Calculated properties

Within HSE06 on r2SCAN geometries, cleavage through a sheet of interstitial H in the (111) plane of Ge (Fd-3m) (14.31 H per nm² or 2 per primitive cell of the plane, neutral cell, cut between atomic planes 2.46 Å apart) (remark: not checked against measurements; the guests by themselves already part the crystal) is found to have a change in the relaxed work of separation per H atom (its segregation energy from the crystal to the new surface, negative if it embrittles) of -1.09 eV, a relative change in the relaxed work of separation (from the pure crystal's) of -99.9 % and a relaxed work of separation (both faces together) of 0.003 J/m². The reaction La* + NH3(g) → La(NH3)* at a top La atom (originally bonded to 8 Cl) on LaCl3(10-10) (1.96 nm² surface cell) was studied in ωB97M-V//r2SCAN+rVV10 (remark: not checked against measurements), where its reaction energy of the ligand's uptake equals -1.27 eV. Within transition-state theory on r2SCAN+rVV10, the reaction C4H12NOSi* + H* → C4H13NOSi at a full inhibitor layer of bis(dimethylamino)dimethylsilane (bound by SiMe2(NMe2)2 + H* → SiC4H12N* + C2H7N; 2.3 per nm²) on hydroxylated m-ZrO2(-111), bridging OH coverage 4.5 nm⁻² (1.33 nm² supercell) (remark: this method missed its lab check on layers' densities and losses) is found to have a log10 of the net rate per site in s⁻¹, ignoring competing reactions (150 °C) of -7.9, a log10 of the net rate per site in s⁻¹, ignoring competing reactions (250 °C) of -2.4, a log10 of the net rate per site in s⁻¹, ignoring competing reactions (350 °C) of 1.3 and a log10 of the net rate per site in s⁻¹, ignoring competing reactions (450 °C) of 3.9. Cleavage along the (110) plane of zirconium carbide (Fm-3m, #225) (interlayer spacing 1.67 Å at the cut, mixed Zr/C termination on both faces) was studied in DFT (r2SCAN) (remark: not checked against measurements), where its relaxed work of separation (both faces together, in the 1×1 cell) equals 6.94 J/m², its rigid work of separation (both faces together, unrelaxed) equals 7.56 J/m², its peak traction (in rigid separation) equals 45.3 GPa, its opening at the peak traction equals 0.6 Å and its rigid work of separation per broken bond equals 1.85 eV.